Computed values

Crystal & Space group & System & Theory & Remark & DOS near EF (about ±0.2 eV) [states/eV per atom] \\
\hline
Sc2HfRu3 & P4/mmm & (101) surface, 6.0 Å film & HSE12 & - & 0.196 \\
hexagonal RhHfGe(10-10) & P-62m, hexagonal & 22.7 Å thick film & r2SCAN+SOC & - & 0.572 \\
tetragonal Bi₂Ti₂Sr₂OF₂(100) & I4/mmm, tetragonal & 6.1 Å thick film & r2SCAN+SOC & doubtful & 0.453 \\
tetragonal Sc₄BBi₂(001) & I4/mmm, tetragonal & 15.0 Å thick film & HISS+SOC & - & 0.623 \\